[r²SCAN] Ca5Sn (Cmmm), Sn-119 Moessbauer spectrometry: Sn IS vs. CaSnO3 or SnO2 = 1.82 mm/s, QS(Sn) = 0.45 mm/s, EFG Vzz (Sn) = -5.45 ×10²¹ V/m², EFG asymmetry parameter η at the Sn site = 0.08
[r2SCAN+rVV10] K2SrGeCl6 (R3): ab-plane effective electron mass = 1.7 m0, electron effective mass along c = 1.4 m0